r2SCAN gives the (112) surface of Fe4GaAl3 (I4/mmm) a surface formation energy of 1.86 J/m².

r2SCAN predicts that the tetragonal TiCu4Te4 (001) surface (I-42m, No. 121) has a surface formation energy of 0.47 J/m².

r2SCAN gives the (011) surface of SrBi2 (P21/m) a surface formation energy of 0.44 J/m².

PBEsol gives the (111) surface of Sc2Ir3Al (Cmmm) a surface formation energy of 2.30 J/m².

r2SCAN+rVV10 predicts that the orthorhombic InSc3S (111) surface (Pnma, No. 62) has a surface formation energy of 1.41 J/m².

r2SCAN predicts that the (130) surface of RbNa3Li12Ge4O16 (I4/m) has a surface formation energy of 1.00 J/m².

r2SCAN gives the trigonal Fe5Ge (10-12) surface (P-3m1, No. 164) a surface formation energy of 2.16 J/m².

r2SCAN predicts that the hexagonal Zr2Ge (11-21) surface (P-62m, No. 189) has a surface formation energy of 1.79 J/m².

r2SCAN predicts that the cubic Ni7GeSi16 (110) surface (Fm-3m, No. 225) (no spin) has a surface formation energy of 0.96 J/m².

r2SCAN predicts that the (210) surface of HfTiSb (Pnma) has a surface formation energy of 1.31 J/m².

r2SCAN gives the tetragonal Ga8NiSc2 (113) surface (P4/mmm, No. 123) (no spin) a surface formation energy of 0.96 J/m².

r2SCAN predicts that the hexagonal PdNiSi (20-21) surface (P-62m, No. 189) (no spin) has a surface formation energy of 1.84 J/m².

r2SCAN predicts that the rhombohedral Bi2Rh2Li3 (0001) surface (R3m, No. 160) has a surface formation energy of 0.58 J/m².

r2SCAN predicts that the orthorhombic GaHf4C2 (001) surface (Cmcm, No. 63) has a surface formation energy of 2.19 J/m².

r2SCAN+rVV10 gives the tetragonal Ti4SrBa3O12 (211) surface (I4mm, No. 107) a surface formation energy of 1.27 J/m².

r2SCAN predicts that the rhombohedral Ir13Mn4Nd2 (02-21) surface (R3m, No. 160) has a surface formation energy of 2.10 J/m².